Bi4 K3 Mg4 Rb1 [I4mm, No. 107]
functional: PBEsol0
calculated band gap: 1.54 eV

In2 Ir3 Zr2 [R3̄m, No. 166]
functional: mBEEF
calculated band gap: 0.00 eV

Ag1 Au1 Sc2 [Fm3̄m, No. 225]
functional: HSE06 hybrid DFT
calculated band gap: 0.00 eV

Mg5InZn [P4/mmm]
functional: DFT-LDA
calculated band gap: 0.00 eV

Mo2 S5 Te1 W1 [Cm, No. 8]
functional: rVV10
calculated band gap: 0.80 eV

Al1 Ga4 N3 Sb2 [R3m, No. 160]
functional: DFT-LDA
calculated band gap: 0.00 eV

Au1 Cl1 Rb2 [R3̄m, No. 166]
functional: DD-RSH-CAM
calculated band gap: 4.17 eV

KNO₃-III
functional: HSE06@PBE
calculated band gap: 5.16 eV